Simulation summary

Y<sub>4</sub>Sb<sub>3</sub>Te in Pmm2 by BEEF-vdW => computed band-gap energy 0.00 eV